Computed values

r2SCAN predicts that cubic BaZrO<sub>3</sub> (Pm-3m, no. 221) (shear strain of +4.5% between the [110] and [001] directions) has a strain energy E<sub>s</sub> of 8.559 meV/atom and a shear stress σ<sub>s</sub> of 4.100 GPa.

BEEF-vdW predicts that hexagonal TiMoCN (P-6, no. 174) has a density of states within about 0.4 eV of the Fermi energy of 0.458 states/eV per atom.

PBEsol gives orthorhombic Ga<sub>3</sub>AlN<sub>2</sub>Sb<sub>2</sub> (Pmm2, no. 25) a density of states within about 0.2 eV of the Fermi energy of 0.302 states/eV per atom.

SevenNet-l3i5 (machine-learned potential) gives monoclinic Zn<sub>2</sub>Sn<sub>2</sub>S<sub>3</sub>Se (Cm, no. 8) (remark: without LO-TO splitting) a highest phonon wavenumber at q = 0 (without LO–TO splitting) of 286 1/cm.